Q: What does PBE+D3(BJ) give for a neutral Se-on-C antisite in MgPbCSe [R3m] (28-atom cell, from the pure elements) (remark: doubtful: it includes the strain energy of another functional's geometry)?
A: The ΔE<sub>f</sub> is -5.17 eV.